| compound | symmetry | method | r²SCAN adsorption energy E_ads of molecularly adsorbed CO [eV] |
|---|---|---|---|
| (100)-oriented Nb6AsSe2 surface | Pnnm | r²SCAN | -2.72 |